Sb2Te3, recoiling Sb atom, tetradymite structure, bonded to 6 Te, 140-atom cell at 0 K, at r2SCAN+rVV10's lattice, kicked about 3° off the line of one of its bonds, away from that neighbour, 3° from pointing at a bonded neighbour, 127° from the c axis, on a line that passes 0.2 Å from the Te atom 3.2 Å ahead, one trajectory after a recoil of 22.6 eV; r2SCAN molecular dynamics; ΔE_pot at 6.76 fs (relative to the pristine crystal): 0.34 eV; ΔE_pot at 10.56 fs (relative to the pristine crystal): 1.00 eV; ΔE_pot at 16.42 fs (relative to the pristine crystal): 3.60 eV; ΔE_pot at 22.98 fs (relative to the pristine crystal): 9.74 eV; ΔE_pot at 35.27 fs (relative to the pristine crystal): 7.94 eV; ΔE_pot at 51.51 fs (relative to the pristine crystal): 8.84 eV
B1 N1, N PKA, hexagonal BN structure, atom with 3 B neighbours, 192 atoms at 0 K, lattice from r2SCAN+rVV10, recoil direction [0.76 -1 0.24 -0.22] (24° from a bond), passing 0.6 Å from the B atom 1.3 Å along the path, one run with a 32.6 eV recoil; r²SCAN (remark: not checked against measurements); trajectory's peak potential energy above that of the defect-free crystal: 22.77 eV
Ga1 Sb1 (space group F-43m), Sb PKA, E_PKA = 13.1 eV, single run, coordination 4 Ga, 144-atom box, 0 K, recoil angle ≈3° to [100] and 52° to a PKA-to-neighbor bond vector, impact parameter b = 2.0 Å for Ga 4.7 Å ahead; r²SCAN (remark: not checked against measurements); trajectory's peak potential energy above that of the defect-free crystal: 11.03 eV